Calculated properties

| Formula | Case | Theory | Remark | Result |
|---|---|---|---|---|
| otherwise H-covered Si(110) | reaction SiH2Cl2(g) → SiHCl2* + H* (dissociative adsorption) at two bonded surface atoms (bare Ge and bare Ge), 1.25 nm² cell | HSE06-D3(BJ)//r2SCAN+rVV10 | not checked against measurements | E_ads of the unreacted molecule (negative = bound) -0.55 eV; ΔE_rxn from the separated reactants to the product -2.01 eV |
| amorphous SiO2 with 1.4 free OH per nm² | etch step (*O)SiF3 + HF(g) → *OH + SiF4(g) (HF breaking the last Si-O back bond; once the site has reacted with 2 HF), at the Si that starts bonded to F at 1.56, F at 1.57, F at 1.58 and O at 1.59 Å, whose 1.59 Å bond breaks, 1.45 nm² cell | HSE06-D3(BJ)//r2SCAN+rVV10 with a ωB97M-V cluster correction | not checked against measurements; one patch of a glass that a learned potential made; one site of one small amorphous model; the surface is metastable, as it has a lower form | adsorption energy ΔE_ads of the unreacted species (more negative = more strongly bound) -0.53 eV; net energy change from isolated reactants to isolated products 0.08 eV; relative energy of the adsorbed product state (separated reactants = 0) -0.20 eV; desorption energy of the gas-phase product 0.28 eV |
| pristine rutile TiO2(110) | etch step COF2(g) → COF (on 1 O) + F (on 1 Ti) (COF2 breaking its C-F bond), in-plane supercell area: 1.15 nm2 | RPBE//r2SCAN+rVV10 | not checked against measurements; sensitive to the slab's thickness | adsorption energy E_ads prior to reaction, with negative values for exothermic adsorption 0.03 eV; ΔE from the separated reactants to the product -0.92 eV |
| a-HfO2 with an areal fluorine density of 6.7×10¹⁴ cm⁻² | etch step HCl(g) → Cl (on 1 Hf) + H (on 1 O) (HCl splitting its H-Cl bond, starting over Hf and O), in-plane supercell area: 1.19 nm2 | HSE06-D3(BJ)//r2SCAN+rVV10 | not checked against measurements; one patch of a glass that a learned potential made; the surface is metastable, as it has a lower form | adsorption energy E_ads prior to reaction, with negative values for exothermic adsorption -0.55 eV; ΔE from the separated reactants to the product -1.14 eV |
| otherwise H-covered 4H-SiC(0001) with bilayer steps | reaction C2H4(g) → C2H4* (addition to dangling bonds; one C atom bonds to the bare site) at a bare C atom at a step's edge, a neighbouring C bears H, 2.62 nm² cell | r2SCAN+rVV10 | not checked against measurements | E_ads of the unreacted molecule (negative = bound) -0.25 eV; ΔE_rxn from the separated reactants to the product -0.53 eV |
| clean Si(001)-(2×1) with rebonded SB steps | reaction Si2H6(g) → Si2H5* + H* (dissociative adsorption) at the two atoms of the upper terrace's last dimer (bare Si and bare Si), 4.73 nm² simulation cell | HSE06-D3(BJ)//r2SCAN+rVV10 | not checked against measurements; the steps were kept buckled, though a level form with spins is lower in some methods | E_ads of the unreacted molecule (negative = bound) -0.83 eV; ΔE_rxn from the separated reactants to the product -2.55 eV |
| amorphous Si3N4 substrate covered with NH2 at 4.3 per nm² and NH at 4.3 per nm² | etch step (*N)2(*NH)Si(NH2) + H2O(g) → (*N)2(*NH)Si(OH) + NH3(g) (H2O replacing NH2), Si site with initial Si-N bond lengths of 1.71, 1.71, 1.81 and 1.85 Å, cleavage of the 1.71 Å bond, 1.16 nm² surface cell | r2SCAN+rVV10 | not checked against measurements; one patch of a glass that a learned potential made; one site of one small amorphous model; the surface is metastable, as it has a lower form | adsorption energy ΔE_ads of the unreacted species (more negative = more strongly bound) -0.49 eV; rxn energy (sep. reactants → sep. products, best site found) -0.66 eV |
| a-InGaZnO4 with 6.9 OH/nm² | reaction O-H* + In(acac)3 → O-In(acac)2* + Hacac (first ligand exchange), 1.16 nm² simulation cell | HSE06-D3(BJ)//r2SCAN+rVV10 | not checked against measurements; one patch of a glass that a learned potential made | E_ads of the unreacted molecule (negative = bound) -1.94 eV; E(separated products) − E(separated reactants) -1.20 eV; energy change from separated reactants to products still adsorbed on the surface -1.25 eV; desorption energy of the gaseous product 0.04 eV |